{"compound": "hexagonal Cd₃SSe₂", "space_group": "P6₃mc", "system": "V_Cd× center (next to 3 S and 1 Se), 48-atom host supercell", "method": "DFT (r2SCAN)", "mean outward NN displacement Δr around the defect [Å]": -0.070, "greatest distance moved by any host atom [Å]": 0.290}
{"compound": "LuCu2Si2", "space_group": "I4/mmm", "method": "DFT (r2SCAN)", "near-Fermi-level density of states (DOS, window half-width ≈ 0.2 eV) [states/eV per atom]": 0.192}
{"compound": "monoclinic W₃ReSSe₇", "space_group": "Pm", "system": "N_Se center (site 5 of 7), doped with 7.14% nitrogen", "method": "hybrid DFT (HSE06)", "remark": "doubtful", "net spin magnetic moment per cell [Bohr magnetons]": 0.556}
{"compound": "orthorhombic BaCaCdPAs(110)", "space_group": "Cmc2₁", "system": "12.7 Å thick", "method": "hybrid DFT (HSE06)", "IP [eV]": 3.22}